Cu2Sb2S5, ultrathin sheet; r²SCAN; unit-cell edge length a: 3.816 Å; b: 6.144 Å; distance between the outermost atomic planes: 5.684 Å
Y2Pt4ZnGa3 (space group C222, no. 21), In_Ga center (8-fold site), 1 in 9; PBEsol; unit-cell edge length a: 5.685 Å; b: 5.688 Å; c-axis length: 11.23 Å; average distance from the dopant site to its 8 nearest neighbors: 2.781 Å; ΔV_atom/V_atom: 1.077 %
MgC2 (space group P4_2/mnm, no. 136), Cd_Mg center, 1 in 16; HSE06; unit-cell edge length a: 3.931 Å; c-axis length: 4.999 Å; average distance from the dopant site to its 2 nearest neighbors: 2.172 Å; ΔV_atom/V_atom: 1.206 %
CaCu2GeS4 (space group I-42m, no. 121), Se_S center, 1 in 16; r²SCAN; unit-cell edge length a: 5.927 Å; c-axis length: 9.345 Å; average distance from the dopant site to its 3 nearest neighbors: 2.436 Å; ΔV_atom/V_atom: 0.522 %
Ta2NbSiC4 (space group P3m1, no. 156), P_C center (next to 1 Nb and 3 Ta), 1 in 16; r²SCAN; unit-cell edge length a: 3.303 Å; c-axis length: 11.44 Å; average distance from the dopant site to its 4 nearest neighbors: 2.380 Å; ΔV_atom/V_atom: 2.558 %
Hf3TiVN5 (space group R3m, no. 160); r²SCAN; unit-cell edge length a: 3.126 Å; c-axis length: 37.68 Å
BiTeO3I (space group P2_1/c, no. 14), Pb_Bi center, 1 in 4; r2SCAN+D3(BJ); unit-cell edge length a: 9.325 Å; b: 7.214 Å; c-axis length: 7.954 Å; average distance from the dopant site to its 5 nearest neighbors: 2.506 Å; ΔV_atom/V_atom: 3.179 %
NdAlSi2 (space group P-3m1); PBEsol; unit-cell edge length a: 4.094 Å; c-axis length: 11.00 Å; density: 4.728 g cm⁻³; mean nearest-neighbour distance: 2.577 Å; average distance d_avg from Si to the 3 nearest atoms: 2.424 Å
Mg3Cd2HgTe6 (space group Cm, no. 8); r²SCAN; unit-cell edge length a: 17.05 Å; b: 4.612 Å; c-axis length: 10.96 Å
NdIrInGa4 (space group P4/mmm, no. 123); PBEsol; unit-cell edge length a: 4.418 Å; c-axis length: 6.826 Å; density: 9.098 g cm⁻³; mean nearest-neighbour distance: 2.707 Å; average distance d_avg from Ga to the 3 nearest atoms: 2.591 Å
Fe3Co (space group C2/m), Zn substituting for Fe (site 2 of 3), 1 in 24; PBEsol; unit-cell edge length a: 5.621 Å; b: 11.20 Å; c-axis length: 2.799 Å; average distance from the dopant site to its 8 nearest neighbors: 2.469 Å; ΔV_atom/V_atom: 0.150 %
HfVMo14 (space group Cmmm, no. 65); r²SCAN; unit-cell edge length a: 6.322 Å; b: 8.954 Å; c-axis length: 8.908 Å